| Compound | Symmetry | Theory | Result |
|---|---|---|---|
| tetragonal K2CaSnTe4 | I-42m | the Wannier-Mott model (on r2SCAN's masses and permittivity) | Wannier-Mott exciton radius 11.7 angstrom; excitonic binding energy EB from the Mott–Wannier model 0.100 eV |
| RaPbF4 | Cm | HSE06 hybrid DFT | high-frequency relative permittivity 2.56; min. optical phonon freq. 24 1/cm; maximum phonon frequency ω_max 336 1/cm |
| Zn4PdO5 | P42/mmc | r2SCAN meta-GGA | calculated density 6.21 g/cm³; cohesive energy of the solid 3.81 eV atom⁻¹ |
| cubic Mg7Si3O13 | P-43n | r2SCAN+rVV10 | cell volume per atom 12.5 Å3/atom |
| Heusler Rh2HfAl | - | r2SCAN meta-GGA | cell volume per atom 15.3 Å3/atom |
| orthorhombic LuAlB4 | Cmmm | r2SCAN meta-GGA | width of the hyperbolic energy window 0.00 eV; CIE 1976 a,b chroma 4; L* colour parameter 74; redness (a*) 3; b* (yellowness/blueness) 2; plasma energy (minimum over polarisation directions) 3.19 eV |
| tetragonal RbScF4 | P4/mmm | r2SCAN meta-GGA | net magnetization 0.00 μB per atom |
| cubic CrRh2Zn | Fm-3m | DFT (PBE) | net magnetization 0.00 μB per atom |